{"formula": "rhombohedral Ge2 Te3", "sg": "R-3m", "xc": "HSE06 with spin-orbit coupling", "band gap by HSE06 with spin-orbit coupling [eV]": 0.00, "inversion energy by HSE06 (negative if inverted) [eV]": -0.72, "topological band gap by HSE06 [eV]": 0.00}